DFT results

RbAg₂PSe₄ (I-42m)
functional: r2SCAN+rVV10
mean Bader charge on rubidium atoms: 0.80 e
mean Bader charge on silver atoms: 0.35 e
mean Bader charge on phosphorus atoms: 0.55 e
mean Bader charge on selenium atoms: -0.51 e

CaNiGa₂ (Cmcm)
functional: DFT-r2SCAN
mean Bader charge on calcium atoms: 1.36 e
mean Bader charge on nickel atoms: -0.79 e
mean Bader charge on gallium atoms: -0.29 e

LaNiZnGa2 (Imm2)
functional: DFT-r2SCAN
mean Bader charge on lanthanum atoms: 1.51 e
mean Bader charge on nickel atoms: -0.67 e
mean Bader charge on zinc atoms: -0.12 e
mean Bader charge on gallium atoms: -0.36 e

ZrIrPdGa (I-4m2)
functional: DFT-r2SCAN
mean Bader charge on zirconium atoms: 1.72 e
mean Bader charge on iridium atoms: -1.34 e
mean Bader charge on palladium atoms: -0.64 e
mean Bader charge on gallium atoms: 0.26 e

Hf2P (Pnnm)
functional: DFT-r2SCAN
mean Bader charge on hafnium atoms: 0.98 e
mean Bader charge on phosphorus atoms: -1.96 e

NaAuGa3 (I4mm)
functional: DFT-r2SCAN
mean Bader charge on sodium atoms: 0.83 e
mean Bader charge on gold atoms: -1.06 e
mean Bader charge on gallium atoms: 0.08 e

Zr4CS5 (C2/m)
functional: DFT-r2SCAN
mean Bader charge on zirconium atoms: 2.01 e
mean Bader charge on carbon atoms: -2.19 e
mean Bader charge on sulfur atoms: -1.17 e

Ti2AlN (R-3m)
functional: DFT-r2SCAN
mean Bader charge on titanium atoms: 1.37 e
mean Bader charge on aluminum atoms: -0.87 e
mean Bader charge on nitrogen atoms: -1.88 e

SrRhN (P42/mmc)
functional: DFT-r2SCAN
mean Bader charge on strontium atoms: 1.45 e
mean Bader charge on rhodium atoms: -0.15 e
mean Bader charge on nitrogen atoms: -1.30 e

Sc₄PdAgZn₂ (R-3m)
functional: DFT-r2SCAN
mean Bader charge on scandium atoms: 1.52 e
mean Bader charge on palladium atoms: -2.04 e
mean Bader charge on silver atoms: -1.61 e
mean Bader charge on zinc atoms: -1.22 e

La₂RuPt₃Si₄ (P-4m2)
functional: DFT-r2SCAN
mean Bader charge on lanthanum atoms: 1.62 e
mean Bader charge on ruthenium atoms: -0.69 e
mean Bader charge on platinum atoms: -1.76 e
mean Bader charge on silicon atoms: 0.68 e

Ca₂Ag₃ZnGa₄ (P-4m2)
functional: DFT-r2SCAN
mean Bader charge on calcium atoms: 1.42 e
mean Bader charge on silver atoms: -0.74 e
mean Bader charge on zinc atoms: -0.12 e
mean Bader charge on gallium atoms: -0.13 e

Pb2US4 (Pbam)
functional: r2SCAN+rVV10
mean Bader charge on lead atoms: 1.11 e
mean Bader charge on uranium atoms: 2.12 e
mean Bader charge on sulfur atoms: -1.09 e

NaTl₅I₆ (C2/m)
functional: r2SCAN+rVV10
mean Bader charge on sodium atoms: 0.87 e
mean Bader charge on thallium atoms: 0.59 e
mean Bader charge on iodine atoms: -0.63 e

Ag₂BiInS₄ (Pmn2₁)
functional: r2SCAN+rVV10
mean Bader charge on silver atoms: 0.43 e
mean Bader charge on bismuth atoms: 1.32 e
mean Bader charge on indium atoms: 1.34 e
mean Bader charge on sulfur atoms: -0.88 e

Ca₂Pt₂ZnAl (Ibam)
functional: DFT-r2SCAN
mean Bader charge on calcium atoms: 1.39 e
mean Bader charge on platinum atoms: -2.44 e
mean Bader charge on zinc atoms: 0.26 e
mean Bader charge on aluminum atoms: 1.85 e